Within r2SCAN + Landauer transport, Mn solutes at the symmetric Σ11 (113)[1-10] tilt boundary in fcc Cu (substituting for Cu, 1.18 solute atoms per nm²) (remark: this method missed its lab check on pure metals' clean boundaries; what a magnetic solute adds depends strongly on the functional; may not be converged) is found to have a specific resistance added to the clean boundary's of 0.0318 fΩ m², a specific resistance of 0.0969 fΩ m², a mean electron reflection probability of 9.90 % and a Landauer conductance per area of 1.022 ×10¹⁵ S/m².
Cl at the symmetric Σ9 (221)[1-10] tilt GB in Ir (fcc) (substituting for Ir, 4.51 solute atoms per nm²) was studied in r2SCAN + Landauer transport (remark: this method missed its lab check on pure metals' clean boundaries; the solute changed the boundary's structure; may not be converged), where its specific resistance added to the clean boundary's equals 0.126 fΩ m², its specific resistance equals 0.760 fΩ m², its mean electron reflection probability equals 59.8 % and its Landauer conductance per area equals 0.7867 ×10¹⁵ S/m².
Cl in place of Ti at the (113) twin boundary in C54-phase TiSi2 (1.4 solute atoms per nm², with a the shortest axis and c the longest) was studied in PBEsol + Landauer transport (remark: the same calculation in r2SCAN missed its lab check on pure metals' clean boundaries; may not be converged), where its specific resistance added to the clean boundary's equals 0.54 fΩ m², its specific resistance equals 2.19 fΩ m², its mean electron reflection probability equals 56.9 % and its Landauer conductance per area equals 0.2591 ×10¹⁵ S/m².
Within LAK + Landauer transport, Ti solute at the Σ7(0001) twist GB in hcp Ru (substituting for Ru, 2.26 solute atoms per nm²) (remark: the same calculation in r2SCAN missed its lab check on pure metals' clean boundaries; the solute changed the boundary's structure; may not be converged) is found to have a specific resistance added to the clean boundary's of 0.054 fΩ m², a specific resistance of 0.687 fΩ m², a mean electron reflection probability of 53.8 % and a Landauer conductance per area of 0.7827 ×10¹⁵ S/m².
Within LAK + Landauer transport, substitutional Cl on the Al site at the Σ7(321)[-111] symmetric tilt grain boundary in CsCl-type RuAl (3.0 solute atoms per nm²) (remark: the same calculation in r2SCAN missed its lab check on pure metals' clean boundaries; the solute changed the boundary's structure; may not be converged) is found to have a specific resistance added to the clean boundary's of 0.64 fΩ m², a specific resistance of 1.81 fΩ m², a mean electron reflection probability of 71.2 % and a Landauer conductance per area of 0.3925 ×10¹⁵ S/m².
Within LAK + Landauer transport, interstitial H at the Σ11 (113)[1-10] symmetric tilt grain boundary in L12 Al3Sc (0.9 solute atoms per nm²) (remark: the same calculation in r2SCAN missed its lab check on pure metals' clean boundaries; may not be converged) is found to have a specific resistance added to the clean boundary's of -0.25 fΩ m², a specific resistance of 1.53 fΩ m², a mean electron reflection probability of 46.6 % and a Landauer conductance per area of 0.3050 ×10¹⁵ S/m².
substitutional Al on the Ni site of the Σ9(221)[1-10] symmetric tilt grain boundary in CsCl-type NiAl (4.06 solute atoms per nm²) was studied in PBEsol + Landauer transport (remark: the same calculation in r2SCAN missed its lab check on pure metals' clean boundaries; a lower structure may exist; may not be converged), where its specific resistance added to the clean boundary's equals -0.050 fΩ m², its specific resistance equals 1.01 fΩ m², its mean electron reflection probability equals 51.8 % and its Landauer conductance per area equals 0.5126 ×10¹⁵ S/m².
Cu at the Σ7 (321)[-111] symmetric tilt grain boundary in fcc Al (substituting for Al, 3.35 solute atoms per nm²) was studied in r2SCAN + Landauer transport (remark: this method missed its lab check on pure metals' clean boundaries; may not be converged), where its specific resistance added to the clean boundary's equals 0.051 fΩ m², its specific resistance equals 0.426 fΩ m², its mean electron reflection probability equals 37.3 % and its Landauer conductance per area equals 0.8761 ×10¹⁵ S/m².
Ta at the Σ9 (114)[1-10] symmetric tilt grain boundary in bcc Mo (substituting for Mo, 1.19 solute atoms per nm²) was studied in r2SCAN + Landauer transport (remark: this method missed its lab check on pure metals' clean boundaries; may not be converged), where its specific resistance added to the clean boundary's equals -0.020 fΩ m², its specific resistance equals 0.871 fΩ m², its mean electron reflection probability equals 51.7 % and its Landauer conductance per area equals 0.5935 ×10¹⁵ S/m².
boron occupying interstitial sites at the (101) twin boundary of MnP-structured NiSi (0.99 solute atoms per nm²) was studied in r2SCAN + Landauer transport (remark: this method missed its lab check on pure metals' clean boundaries; a lower structure may exist; may not be converged), where its specific resistance added to the clean boundary's equals -0.22 fΩ m², its specific resistance equals 1.46 fΩ m², its mean electron reflection probability equals 47.6 % and its Landauer conductance per area equals 0.3266 ×10¹⁵ S/m².
N solutes at the asymmetric Σ75 52.2° (3 -4 0)/(2 -11 10) interface in fcc Rh (lowest arrangement found, 3.69 solute atoms per nm²) was studied in r2SCAN + Landauer transport (remark: this method missed its lab check on pure metals' clean boundaries; the solute changed the boundary's structure; a lower structure may exist), where its specific resistance added to the clean boundary's equals 0.092 fΩ m², its specific resistance equals 0.506 fΩ m², its mean electron reflection probability (incident from the (3 -4 0) grain) equals 54.3 %, its mean electron reflection probability (incident from the (2 -11 10) grain) equals 53.9 % and its Landauer conductance per area equals 1.069 ×10¹⁵ S/m².
Cl on the Si site at the Σ11 (113)[1-10] symmetric tilt grain boundary of fluorite-structured CoSi2 (1.07 solute atoms per nm²) was studied in PBEsol + Landauer transport (remark: the same calculation in r2SCAN missed its lab check on pure metals' clean boundaries; may not be converged), where its specific resistance added to the clean boundary's equals 0.13 fΩ m², its specific resistance equals 2.00 fΩ m², its mean electron reflection probability equals 61.9 % and its Landauer conductance per area equals 0.3092 ×10¹⁵ S/m².
Within PBEsol + Landauer transport, Si_Mo at the (112)[1-10] STGB in C11b MoSi2 (4.89 solute atoms per nm²) (remark: the same calculation in r2SCAN missed its lab check on pure metals' clean boundaries; may not be converged; sensitive to the cell, as the crystal has few channels) is found to have a specific resistance added to the clean boundary's of -5.7 fΩ m², a specific resistance of 7.96 fΩ m², a mean electron reflection probability of 53.5 % and a Landauer conductance per area of 0.06720 ×10¹⁵ S/m².